Calculated properties

1. hexagonal CrN (chromium mononitride) [P-6m2]: DFT (r2SCAN) ⟨q_Bader⟩(Cr) 1.42 e, ⟨q_Bader⟩(N) -1.42 e
2. orthorhombic MoTa2 [Cmcm]: DFT (r2SCAN) ⟨q_Bader⟩(Ta) 0.32 e, ⟨q_Bader⟩(Mo) -0.63 e
3. orthorhombic Li3ClF2 [Immm]: DFT (r2SCAN) ⟨q_Bader⟩(Li) 0.91 e, ⟨q_Bader⟩(Cl) -0.89 e, ⟨q_Bader⟩(F) -0.92 e
4. trigonal LaSrKCl6 [P-31c]: r2SCAN+rVV10 ⟨q_Bader⟩(K) 0.88 e, ⟨q_Bader⟩(Sr) 1.63 e, ⟨q_Bader⟩(La) 2.13 e, ⟨q_Bader⟩(Cl) -0.77 e
5. C4H10N8O6Sr [P-1]: r2SCAN+rVV10 ⟨q_Bader⟩(Sr) 1.71 e, ⟨q_Bader⟩(C) 1.44 e, ⟨q_Bader⟩(O) -1.28 e, ⟨q_Bader⟩(N) -0.64 e, ⟨q_Bader⟩(H) 0.53 e
6. hexagonal IrAgS2 [P63/mmc]: DFT (r2SCAN) ⟨q_Bader⟩(Ag) 0.30 e, ⟨q_Bader⟩(Ir) 0.62 e, ⟨q_Bader⟩(S) -0.46 e
7. cubic PtLaSr2O6 [Fm-3m]: DFT (r2SCAN) ⟨q_Bader⟩(Sr) 1.66 e, ⟨q_Bader⟩(La) 2.04 e, ⟨q_Bader⟩(Pt) 1.87 e, ⟨q_Bader⟩(O) -1.21 e
8. Y8Ge3AsTe4 [R-3m]: r2SCAN+rVV10 ⟨q_Bader⟩(Y) 1.74 e, ⟨q_Bader⟩(Ge) -2.12 e, ⟨q_Bader⟩(As) -1.92 e, ⟨q_Bader⟩(Te) -1.41 e